Calculated properties

NbN (P-6m2, No. 187), Rh diffusing by the vacancy mechanism, N-substitutional, in a pair with V_N, rich limits at Δμi = 0 or zero vacancy formation energy, whichever is reached first, without other compounds
functional: r²SCAN
remark: this method missed its lab check; an upper bound; diffusion in real samples may be far faster
diffusion activation energy at the equilibrium vacancy concentration under Nb-rich conditions: 4.63 eV
diffusion activation energy at the equilibrium vacancy concentration under N-rich conditions: 7.28 eV

aqueous cleavage of the Si-As bond of SiH2(OH)-AsH2 (a cluster model of arsenic-doped silicon) by acid hydrolysis with H3O⁺, extra explicit waters: 3, etchant: 1 M, mechanism: associative
functional: r2SCAN-D4/SMD//B3LYP-D4
remark: this method missed its lab check; probably too high, as the hydronium must stay beside the bond
G_rel of the reactant complex (RC) at 25 °C, with the infinitely separated reactants set to zero: 27.5 kJ mol⁻¹
Gibbs energy of the first transition state relative to the separated reactants, 2 H transfers, 25 °C: 72.8 kJ mol⁻¹
ΔG(IM1) vs. separated reactants (bond intact, 25 °C): 63.1 kJ mol⁻¹
Gibbs free energy of the second intermediate (adduct) relative to the separated reactants at 25 °C: 41.7 kJ mol⁻¹
ΔG of the product complex vs. separated reactants (25 °C): -28.1 kJ mol⁻¹

gaseous MgCpCl, name: chloro(cyclopentadienyl)magnesium
functional: binary-encounter-Bethe (BEB) theory on Hartree-Fock orbitals with an ωB97M-V threshold
remark: not checked against measurements
rate coefficient for ionization by electron impact (Maxwell–Boltzmann distribution, k_BT_e = 2 eV): 5.6e-16 m³/s
rate coefficient for ionization by electron impact (Maxwell–Boltzmann distribution, k_BT_e = 3 eV): 4.1e-15 m³/s
rate coefficient for ionization by electron impact (Maxwell–Boltzmann distribution, k_BT_e = 5 eV): 2.4e-14 m³/s
rate coefficient for ionization by electron impact (Maxwell–Boltzmann distribution, k_BT_e = 10 eV): 1.2e-13 m³/s

bare W(100), one impact of a neutral 15 eV He atom, incident along the normal, on a line that passes 1.86 Å from W at the top and 1.91 Å from W at the top, slab at 0 K
functional: r²SCAN
remark: not checked against measurements; a longer run might end differently; one trajectory, not a mean; too near zero to tell its sign
long-term energy change, relaxed He-bearing slab and sputtered species at rest, relative to the intact slab plus the free He projectile: -0.01 eV

the first transition state in the aqueous cleavage of the Si-Cl bond of Si(SiH3)3-Cl (a cluster model of silicon after a halogen's etch) by acid hydrolysis with H3O⁺, 4 further explicit waters, etchant at 1 mol/L, associative path; at this point: Si-O forms
functional: ωB97M-V/SMD//B3LYP-D4
Wiberg bond order between the central Si and the leaving Cl: 0.63
partial charge on the central Si from IAO population analysis: 0.26 e
net atomic charge of the leaving Cl from IAO population analysis: -0.49 e
Si-O Wiberg bond order (forming bond): 0.17

Cr segregated to the coincidence interface between Mo(110) and Si-terminated 3C-SiC(111), Γ = 1/0.84 atoms/nm², 6:5 interface supercell, twisted by 19.5°, SiC lattice strained 2.3% and 0.2%
functional: r²SCAN
remark: this method missed its lab check; an idealized interface, with no sites tried inside the SiC; includes a transfer of charge that parted faces wouldn't have
effect of solute on work of separation, per solute atom, Rice-Wang (positive = cohesion-enhancing, negative = embrittling), SiC-side fracture surface carrying the solute: -0.20 eV
change in interfacial work of separation ΔW_sep per area, solute on the SiC side after fracture: -0.04 J/m^2

α-cristobalite SiO2(101) surface with 4.9 single silanol groups per nm², F atom (in a molecule with no bond to the surface; bonded to Br; accepting 2 H bonds from O; one of 2 alike) of intact adsorbed BrF3, surface concentration Γ = 0.61 nm⁻²
functional: HSE06 ΔSCF on r2SCAN+rVV10 geometries
remark: its lab check passed, but had no case like this
F 1s binding energy (referenced to the vacuum level of the adsorbate-free surface, calibrated to one measured line): 690.64 eV

amorphous phase of In-Ga-Zn-O with 5:1:3 cation stoichiometry, In atom (with a share of the trapped electrons; neighbours O at 2.12, 2.13, 2.15 and 2.36 Å; nearest metal In at 2.90 Å; 1.72 Å from the defect) at an O vacancy holding one H (charge -1; as H on metal; the missing O was bonded to 4 In; nearest metals In at 1.7 Å, In at 1.8 Å, In at 2.2 Å, In at 2.4 Å and Zn at 3.2 Å)
functional: HSE06 on r2SCAN geometries
remark: such values missed their lab check, which had only other elements; a learned potential made the glass; it may ionize in a larger cell; metals trap two of the electrons, and in HSE06 such forms are almost never as stable as charge +1
C_Q (e²qQ/h) of ¹¹⁵In: -198 MHz
electric-field-gradient (EFG) asymmetry η: 0.43